We ran r²SCAN on an O atom (bonded to 1 In, 1 Ga and 1 Zn; 3.42 Å from the defect) at an O vacancy (charge 0; the missing O was bonded to 1 In and 1 Ga; nearest metals In at 1.6 Å, Ga at 1.6 Å, In at 3.2 Å, Zn at 3.6 Å and Ga at 3.8 Å) in amorphous InGaZnO4 of low density (4.75 g/cm³) (remark: not checked against measurements; a learned potential made the glass; with the core hole its sign may differ) and found that its initial-state O 1s binding-energy shift (relative to its element's mean in the defect-free film) is 0.16 eV and its initial-state O 1s binding-energy shift (relative to the same atom without the defect) is 0.07 eV. When an O atom (bonded to 1 In, 1 Ga and 1 Zn; to 1 In, 2 Ga and 1 Zn without the defect; 3.22 Å from the defect) at interstitial H (charge +1; as a hydroxyl; nearest metals Zn at 2.4 Å, Ga at 2.5 Å, In at 2.7 Å, Zn at 2.8 Å and Ga at 3.1 Å) in amorphous indium gallium zinc oxide with an atomic ratio of In:Ga:Zn = 2:1:1 is calculated with r²SCAN (remark: not checked against measurements; a learned potential made the glass; without the cell's charged background, about 0.2 eV higher per unit of positive charge; with the core hole its sign may differ), the initial-state O 1s binding-energy shift (relative to its element's mean in the defect-free film) is -0.13 eV and the initial-state O 1s binding-energy shift (relative to the same atom without the defect) is 0.00 eV.